Calculated properties

Within rev-vdW-DF2, Al(CH3)3 adsorbed on Al-terminated θ-CuAl2(001) precovered with 1.6 dmap per nm² (1.83 nm² cell, dmap: 1-dimethylamino-2-propoxide) (remark: this method missed its lab check on clean surfaces) is found to have an adsorption energy E_ads (negative = bound) of -0.90 eV.
Within rev-vdW-DF2, an ordered monolayer of the phosphonic acid C2H7O3P (R-PO(OH)2 → RPO3H* + H*, R = ethyl, H* on a surface anion) on clean Cu₂O(111) (surface density 4.84 molecules per nm², 3 in each cell) (remark: a non-stoichiometric surface may be more stable; not every molecule is bonded to the surface; protons moved, so the layer isn't quite the equation's product; includes a rearrangement of the surface) is found to have an avg. no. of bonds to substrate of 0.67 per molecule and an average O–Cu bond length (molecule–surface) of 1.86 angstrom.